Within r2SCAN+rVV10, a shorted capacitor of wurtzite Al0.67Sc0.33N (0001) between Mo(110) electrodes (8 cation planes thick, ordered alloy with zigzag chains of the rarer cation, bcc Mo strained to fit the film, single domain, with Ti in place of the metal of the electrode's first plane at its top interface, polarized toward the top interface, planes counted from the interface that the polarization points away from) (remark: not checked against measurements; an interface reacted) is found to have an out-of-plane polar cation–anion displacement δz in cation plane 1 of 0.53 Å, an out-of-plane polar cation–anion displacement δz in cation plane 2 of 0.49 Å, an out-of-plane polar cation–anion displacement δz in cation plane 3 of 0.50 Å, an out-of-plane polar cation–anion displacement δz in cation plane 4 of 0.50 Å, an out-of-plane polar cation–anion displacement δz in cation plane 5 of 0.50 Å and an out-of-plane polar cation–anion displacement δz in cation plane 6 of 0.51 Å.

Within r2SCAN+rVV10, a short-circuited Pt(111)/wurtzite AlN(0001)/Pt(111) capacitor (8 cation planes thick, fcc Pt strained to fit the film, abrupt single-domain model, with 1/3 N removed and 1/3 O added for each outermost cation at its top interface, polarized toward the top interface, planes counted from the interface that the polarization points away from) (remark: not checked against measurements; an electrode reconstructed) is found to have an out-of-plane polar cation–anion displacement δz in cation plane 1 of 0.50 Å, an out-of-plane polar cation–anion displacement δz in cation plane 2 of 0.57 Å, an out-of-plane polar cation–anion displacement δz in cation plane 3 of 0.58 Å, an out-of-plane polar cation–anion displacement δz in cation plane 4 of 0.58 Å, an out-of-plane polar cation–anion displacement δz in cation plane 5 of 0.58 Å and an out-of-plane polar cation–anion displacement δz in cation plane 6 of 0.58 Å.

a shorted capacitor of tetragonal (P4mm) PbZr0.5Ti0.5O3 (001) between Ir(001) electrodes (17 cation planes thick, ending in (Zr,Ti)O2, ordered alloy, fcc Ir strained to fit the film, abrupt single-domain model, planes counted from the interface that the polarization points away from) was studied in r2SCAN+rVV10 (remark: not checked against measurements), where its out-of-plane polar cation–anion displacement δz in cation plane 1 equals 0.25 Å, its out-of-plane polar cation–anion displacement δz in cation plane 2 equals 0.40 Å, its out-of-plane polar cation–anion displacement δz in cation plane 3 equals 0.31 Å, its out-of-plane polar cation–anion displacement δz in cation plane 4 equals 0.42 Å, its out-of-plane polar cation–anion displacement δz in cation plane 5 equals 0.32 Å and its out-of-plane polar cation–anion displacement δz in cation plane 6 equals 0.42 Å.

a shorted capacitor of wurtzite AlN (0001) between RuAl(110) electrodes (8 cation planes thick, CsCl-type RuAl strained to fit the film, abrupt single-domain model, polarized from bottom to top, with one N vacancy in the outermost layer at the bottom interface, one per 83 Å², neutral cell, planes counted from the interface that the polarization points away from) was studied in r2SCAN+rVV10 (remark: not checked against measurements; the electrode is strained by up to 6.2%; an electrode reconstructed), where its out-of-plane polar cation–anion displacement δz in cation plane 1 equals 0.55 Å, its out-of-plane polar cation–anion displacement δz in cation plane 2 equals 0.59 Å, its out-of-plane polar cation–anion displacement δz in cation plane 3 equals 0.59 Å, its out-of-plane polar cation–anion displacement δz in cation plane 4 equals 0.59 Å, its out-of-plane polar cation–anion displacement δz in cation plane 5 equals 0.59 Å and its out-of-plane polar cation–anion displacement δz in cation plane 6 equals 0.60 Å.

the RhAl(110)/wz-AlN(0001)/RhAl(110) stack in short circuit (8 cation planes thick, CsCl-type RhAl strained to fit the film, abrupt single-domain model, polarized from bottom to top, with one N moved from the film's outermost layer into the electrode at the bottom interface, one per 83 Å², neutral cell, planes counted from the interface that the polarization points away from) was studied in r2SCAN+rVV10 (remark: not checked against measurements; the electrode is strained by up to 6.4%; an electrode reconstructed), where its out-of-plane polar cation–anion displacement δz in cation plane 1 equals 0.54 Å, its out-of-plane polar cation–anion displacement δz in cation plane 2 equals 0.58 Å, its out-of-plane polar cation–anion displacement δz in cation plane 3 equals 0.59 Å, its out-of-plane polar cation–anion displacement δz in cation plane 4 equals 0.59 Å, its out-of-plane polar cation–anion displacement δz in cation plane 5 equals 0.59 Å and its out-of-plane polar cation–anion displacement δz in cation plane 6 equals 0.59 Å.

a wurtzite-structured AlN(0001) thin film with ruthenium (0001) top and bottom electrodes shorted together (8 cation planes thick, hcp Ru strained to fit the film, abrupt single-domain model, with 1 N added for each outermost cation at its top interface, polarized toward the top interface, planes counted from the interface that the polarization points away from) was studied in r2SCAN+rVV10 (remark: not checked against measurements), where its out-of-plane polar cation–anion displacement δz in cation plane 1 equals 0.56 Å, its out-of-plane polar cation–anion displacement δz in cation plane 2 equals 0.59 Å, its out-of-plane polar cation–anion displacement δz in cation plane 3 equals 0.59 Å, its out-of-plane polar cation–anion displacement δz in cation plane 4 equals 0.59 Å, its out-of-plane polar cation–anion displacement δz in cation plane 5 equals 0.59 Å and its out-of-plane polar cation–anion displacement δz in cation plane 6 equals 0.59 Å.

Within r2SCAN+rVV10, a shorted capacitor of polar (Pca21) HfO2 (111) between Ru(0001) electrodes (6 cation planes thick, hcp Ru strained to fit the film, abrupt single-domain model, polarization counted from cubic fluorite, polarized from bottom to top, with one O vacancy just above cation plane 1 from the bottom (by its place in the cubic fluorite), on a site that is threefold in the bulk, one per 45 Å², neutral cell, planes counted from the interface that the polarization points away from) (remark: not checked against measurements; the vacancy moved to another sort of site, and these values are for that one) is found to have an out-of-plane polar cation–anion displacement δz in cation plane 1 of 0.14 Å, an out-of-plane polar cation–anion displacement δz in cation plane 2 of 0.18 Å, an out-of-plane polar cation–anion displacement δz in cation plane 3 of 0.18 Å, an out-of-plane polar cation–anion displacement δz in cation plane 4 of 0.18 Å, an out-of-plane polar cation–anion displacement δz in cation plane 5 of 0.18 Å and an out-of-plane polar cation–anion displacement δz in cation plane 6 of 0.23 Å.

the Rh(111)/Pca2_1-Hf0.5Zr0.5O2(111)/Rh(111) junction in short circuit (6 cation planes thick, ordered alloy, fcc Rh strained to fit the film, abrupt single-domain model, polarization counted from cubic fluorite, with 1/2 N added for each outermost cation at its top interface, polarized away from the top interface, planes counted from the interface that the polarization points away from) was studied in r2SCAN+rVV10 (remark: not checked against measurements), where its out-of-plane polar cation–anion displacement δz in cation plane 1 equals 0.14 Å, its out-of-plane polar cation–anion displacement δz in cation plane 2 equals 0.14 Å, its out-of-plane polar cation–anion displacement δz in cation plane 3 equals 0.15 Å, its out-of-plane polar cation–anion displacement δz in cation plane 4 equals 0.15 Å, its out-of-plane polar cation–anion displacement δz in cation plane 5 equals 0.14 Å and its out-of-plane polar cation–anion displacement δz in cation plane 6 equals 0.20 Å.

Within r2SCAN+rVV10, the Ag(001)/PbTiO3(001)/SrRuO3(001) capacitor, listed top to bottom, with SrO-ended SrRuO3 and tetragonal P4mm PbTiO3, in short circuit (17 cation planes thick, ending in TiO2, cubic perovskite SrRuO3 and fcc Ag strained to fit the film, abrupt single-domain model, polarized away from the top interface, reached by spontaneous reversal from the opposite polarity, planes counted from the interface that the polarization points away from) (remark: not checked against measurements; the top electrode is strained by up to 5.0%) is found to have an out-of-plane polar cation–anion displacement δz in cation plane 1 of 0.30 Å, an out-of-plane polar cation–anion displacement δz in cation plane 2 of 0.25 Å, an out-of-plane polar cation–anion displacement δz in cation plane 3 of 0.26 Å, an out-of-plane polar cation–anion displacement δz in cation plane 4 of 0.30 Å, an out-of-plane polar cation–anion displacement δz in cation plane 5 of 0.25 Å and an out-of-plane polar cation–anion displacement δz in cation plane 6 of 0.31 Å.